Computed values

IrCo in Pnma, (100) surface, 9.1 Å film | PBEsol+DMFT | largest lasting moment of a d shell in the paramagnet 0.947 μB | largest instantaneous moment of a d shell 1.698 μB | mass enhancement of the quasiparticles 1.884
tantalum cobalt silicide Ta4CoSi in I422, (100) surface plane, 6.1 Å thin film | PBEsol+DMFT | largest lasting moment of a d shell in the paramagnet 0.149 μB | largest instantaneous moment of a d shell 1.442 μB | mass enhancement of the quasiparticles 1.057
fcc Pd, Ta_Pd, x_Ta = 6.25% | PBEsol+DMFT | largest lasting moment of a d shell in the paramagnet 0.066 μB | largest instantaneous moment of a d shell 0.705 μB
Ta3Mo2Fe intermetallic in P4/mmm, (110) surface plane, 6.7 Å thin film | PBEsol+DMFT | largest lasting moment of a d shell in the paramagnet 0.733 μB | largest instantaneous moment of a d shell 1.849 μB | mass enhancement of the quasiparticles 1.244
RhNiCuZn intermetallic in F-43m | PBEsol+DMFT | largest lasting moment of a d shell in the paramagnet 0.322 μB | largest instantaneous moment of a d shell 1.077 μB | mass enhancement of the quasiparticles 1.671
scandium iron germanide ScFe6Ge4 in R-3m, (0001) surface plane, 6.5 Å thin film | PBEsol+DMFT (remark: not the ground state) | largest lasting moment of a d shell in the paramagnet 1.856 μB | largest instantaneous moment of a d shell 2.402 μB | mass enhancement of the quasiparticles 4.475
hafnium titanium nitride Hf2Ti5N7 in R-3m | PBEsol+DMFT | largest lasting moment of a d shell in the paramagnet 0.085 μB | largest instantaneous moment of a d shell 1.435 μB
lanthanum vanadium iridium silicide La2VIr4Si3 in P-4m2, Ga_Si (5-fold site), 1 out of 9 | PBEsol+DMFT | largest lasting moment of a d shell in the paramagnet 0.556 μB | largest instantaneous moment of a d shell 1.894 μB
Cu6InO8Cl in Fm-3m, neutral B_i, 32 atoms per supercell | PBEsol+DMFT | largest lasting moment of a d shell in the paramagnet 0.853 μB | largest instantaneous moment of a d shell 0.945 μB
Y6MoSb2 in P-62m, (10-10) surface, 14.0 Å film | PBEsol+DMFT | largest lasting moment of a d shell in the paramagnet 0.053 μB | largest instantaneous moment of a d shell 1.825 μB | mass enhancement of the quasiparticles 1.014
titanium silicide TiSi in Cmmm | PBEsol+DMFT | largest lasting moment of a d shell in the paramagnet 0.118 μB | largest instantaneous moment of a d shell 1.617 μB | mass enhancement of the quasiparticles 1.133
nickel vanadium oxide NiV2O6 in C2/c, (001) surface plane, 10.6 Å thin film | PBEsol+DMFT | largest lasting moment of a d shell in the paramagnet 1.868 μB | largest instantaneous moment of a d shell 1.914 μB
HfTiO in P2/m | PBEsol+DMFT | largest lasting moment of a d shell in the paramagnet 0.067 μB | largest instantaneous moment of a d shell 1.554 μB | mass enhancement of the quasiparticles 1.150
R-phase BiFeO3, B_Fe, 1 out of 8 | PBEsol+DMFT | largest lasting moment of a d shell in the paramagnet 4.697 μB | largest instantaneous moment of a d shell 4.724 μB
ScFe4Al8 in I4/mmm | PBEsol+DMFT | largest lasting moment of a d shell in the paramagnet 0.894 μB | largest instantaneous moment of a d shell 1.865 μB
CoPdNi3 intermetallic in Cm | PBEsol+DMFT | largest lasting moment of a d shell in the paramagnet 1.222 μB | largest instantaneous moment of a d shell 1.758 μB | mass enhancement of the quasiparticles 2.644